Simulation summary

crystal & symmetry & theory & remark & top optical phonon [cm-1] \\
\hline
ThNAt & P4/nmm & PET-MAD-S 1.6+D3(BJ) (machine-learned potential) & without LO-TO splitting & 513 \\
Au3CuGa2 & Pmmn & PET-MAD-S 1.6 (machine-learned potential) & without LO-TO splitting & 198 \\
YTi₂Al₄ & I4/mmm, tetragonal & PBEsol & without LO-TO splitting & 358 \\
Sc7Co2Se2 & Imm2 & MACE-MPA-0 (machine-learned potential) & without LO-TO splitting & 235 \\
Mo₈Cr & I4/mmm, tetragonal & SevenNet-l3i5 (machine-learned potential) & without LO-TO splitting & 207 \\
Mn₂Fe₄Ni & R3̄m, rhombohedral & r2SCAN & without LO-TO splitting & 310 \\
In₂Ga₄Te₃S₃ & Cm, monoclinic & MACE-MPA-0+D3(BJ) (machine-learned potential) & without LO-TO splitting & 297 \\
ZrAuZn₂ & F4̄3m, cubic & PET-OMat-S (machine-learned potential) & without LO-TO splitting & 178 \\
Ti2NbPt3 & Imma & PET-OMat-S (machine-learned potential) & without LO-TO splitting & 274 \\
Mg₂La₃In & P4/mmm, tetragonal & PBEsol & without LO-TO splitting & 199 \\
Au₆Cu₅ & Immm, orthorhombic & MACE-MPA-0 (machine-learned potential) & without LO-TO splitting & 188 \\
Fe₄CoPd₂Ni & P4mm, tetragonal & PET-OMat-S (machine-learned potential) & without LO-TO splitting & 258 \\
MnFeNi2 & Pmmm & MEAM (force field) & not the ground state; without LO-TO splitting & 270 \\
NaMg₂InSe₄ & I4̄2m, tetragonal & PBEsol & without LO-TO splitting & 269 \\
Pb₃CdSeTe₃ & Amm2, orthorhombic & PET-OMat-S (machine-learned potential) & without LO-TO splitting & 124 \\
Mg₅Pt₂ & C2/c, monoclinic & PBEsol & without LO-TO splitting & 337 \\
AgGeSiP₃ & Cm, monoclinic & PET-MAD-S 1.6 (machine-learned potential) & without LO-TO splitting & 483 \\
Ti₂MoAu & Fm3̄m, cubic & PET-OMAD-S (machine-learned potential) & without LO-TO splitting & 242 \\
Sr4Te3 & R-3m & PET-OMat-S (machine-learned potential) & without LO-TO splitting & 141 \\
YHBrI & P6₃mc, hexagonal & PET-OMat-S+D3(BJ) (machine-learned potential) & without LO-TO splitting & 1009 \\
MoSn₅ & I4/mcm, tetragonal & PBEsol & without LO-TO splitting & 233 \\
Ti₃Se & Cmcm, orthorhombic & PBEsol & without LO-TO splitting & 305 \\
SrCa₂Ga₂ & P4/mbm, tetragonal & PBEsol & without LO-TO splitting & 170 \\
SrCa₂Pd₂ & P4/mbm, tetragonal & PBEsol & without LO-TO splitting & 192 \\
Pt₄Ni₄Ga & I4/mmm, tetragonal & r2SCAN & doubtful; without LO-TO splitting & 251 \\
Pd₂AgZn₆ & P6̄2m, hexagonal & PBEsol & without LO-TO splitting & 204 \\
IrPd8 & I4/mmm & SevenNet-0 (machine-learned potential) & without LO-TO splitting & 163 \\
ordered Cd₀.₂Zn₀.₈S₀.₄Te₀.₆ & R3m, rhombohedral & Stillinger-Weber (force field) & without LO-TO splitting & 417 \\
Ba4LaO5 & I4 & SevenNet-l3i5 (machine-learned potential) & without LO-TO splitting & 338 \\
Sc₃PtNi₂ & P4/mmm, tetragonal & MACE-MPA-0 (machine-learned potential) & without LO-TO splitting & 224 \\
RuRh2Co2Al5 & Cm & PET-OMat-S (machine-learned potential) & without LO-TO splitting & 373 \\
MnPt₃O₈ & R3̄m, rhombohedral & LDA & not the ground state; without LO-TO splitting & 618 \\